First-principles data

[ωB97M-V without VV10//ωB97X-D3(BJ)] gaseous RuMeF3, name: trifluoro(methyl)ruthenium (remark: not checked against measurements; a ground state's spin is unsure): mean static electronic polarizability = 7.79 Å³
[transition-state theory on CCSD(T)//PBE0-D3(BJ)] gas-phase reaction TaH5 + H2O → TaH4(OH) + H2 (remark: not checked against measurements; the reactants first form a complex; the barrier from the reactants' complex may be much higher): log10 of the rate per molecule in s⁻¹ under 100 Pa of the co-reactant (300 °C) = 6.6, log10 of the rate per molecule in s⁻¹ under 100 Pa of the co-reactant (400 °C) = 6.0
[r2SCAN+rVV10] unsupported (101) thin film of I41/amd anatase TiO2 with a thickness of 4 metal-atom layers, 4 adsorbed HF per face in a 2×1 cell (39 Å²) (remark: not checked against measurements; some molecules are loosely bound and turn easily; sensitive to the arrangement of H): magnitude of the difference between its faces' vacuum levels = 0.46 eV, change in ionisation energy from the bare film (from the bulk band edge, mean of both faces) = 0.83 eV
[RPBE-D3//r2SCAN+rVV10] NbCl5 adsorbed on Si(100)-(2×1), with one OH and one H on each dimer, and every OH on the same side of the row, coverage 0.85 per nm², intact (remark: not checked against measurements): adsorption energy (negative if bound) = -1.09 eV
[r2SCAN meta-GGA] amorphous mixed oxide of indium, gallium and zinc in the atomic proportions 1:1:4, O atom (bonded to 4 Zn; 3.59 Å from the defect) at an O vacancy (charge 0; the missing O was bonded to 4 Zn; nearest metals Zn at 1.7 Å, Zn at 1.9 Å, Zn at 1.9 Å, Zn at 3.0 Å and In at 3.4 Å) (remark: not checked against measurements; a learned potential made the glass; with the core hole its sign may differ): initial-state O 1s binding-energy shift (relative to its element's mean in the defect-free film) = -0.24 eV, initial-state O 1s binding-energy shift (relative to the same atom without the defect) = -0.19 eV
[r2SCAN+rVV10//rev-vdW-DF2] MoOCl4(a) → MoOCl3(a) + Cl(a) on the Si-terminated (110) face of Mo3Si (remark: this method puts whole depositions too far uphill): reaction energy (each species adsorbed separately) = -0.44 eV
[harmonic transition-state theory on rev-vdW-DF2] MoOI4_ads → MoI4_ads + O_ads on silicon-terminated tetragonal MoSi2(112) (remark: this method missed its lab check on barriers; an earlier saddle may be higher): log10 of the backward rate constant in s⁻¹ (300 °C, per site at unit coverages) = 8.1, log10 of the reaction probability per collision from the gas (300 °C) = 0.0
[r2SCAN+rVV10] polar orthorhombic (Pca21) Hf0.5Zr0.5O2 with Pb on 3.12% of the cation sites and compensating vacancies on 1.56% of the O sites, stress-free, one Zr16Hf15PbO63 SQS, most favourable unconstrained ferroelectric reversal path identified in a cell of 32 f.u. (remark: the saddle is unconfirmed): volume per cation site (at the transition state) = 33.69 Å³, calculated band gap (at the transition state) = 3.63 eV
[transition-state theory on optB88-vdW//r2SCAN+rVV10] clean molybdenum (110) surface, dicarbonyl(cyclopentadienyl)(ethyl)ruthenium adsorbed, 10 Pa gas pressure, 1.12 nm² cell (remark: not checked against measurements): log10 of the equilibrium fractional coverage by the intact molecule, ignoring reactions (250 °C) = 0.0
[PBEsol on r2SCAN+rVV10 geometries] freestanding (111)-oriented ZrO2 thin film 5 cation layers thick, cut from the ferroelectric orthorhombic Pca2_1 phase, biaxially strained by +3%, bare surfaces, polar axis [001] (remark: not checked against measurements): energy of the equally strained crystal that it was cut from relative to the bulk monoclinic (P21/c) phase without strain = 118.1 meV per cation, vacuum level at the polarization's positive face minus that at its negative face = -0.34 eV
[r2SCAN meta-GGA] amorphous In-Zn oxide (In:Zn = 1:3), nearest metal to an H on metal at an O vacancy holding one H (charge +1) (remark: such values missed their lab check; a learned potential made the glass; some sites aren't minima in HSE06; some sites include a lasting rearrangement of the glass): size of the quadrupole coupling C_Q of ⁶⁷Zn (mean over 12 sites where that is Zn) = 18.0 MHz, size of the quadrupole coupling C_Q of ⁶⁷Zn (lowest of 12 sites where that is Zn) = 9.2 MHz, size of the quadrupole coupling C_Q of ⁶⁷Zn (highest of 12 sites where that is Zn) = 38.9 MHz, scatter (1σ) of the size of the quadrupole coupling C_Q of ⁶⁷Zn (over 12 sites where that is Zn) = 7.8 MHz
[r2SCAN+rVV10] H2O2/Si0.5Ge0.5(100) adsorption system, clean p(2×2) substrate with buckled dimers, intact molecule, surface coverage 0.82 nm^-2 (remark: one random arrangement of the alloy; at best metastable, as a reacted form is lower in r2SCAN+rVV10): shortest bond from adsorbate O to surface Si = 1.92 Å, largest change in O-H bond length on adsorption = 0.027 Å, largest change in O-O bond length on adsorption = 0.016 Å